## Al3GaS6 in R3, +2.25% uniaxial strain along [0001], other dimensions held
HSE06@PBE results
calculated band gap: 2.60 eV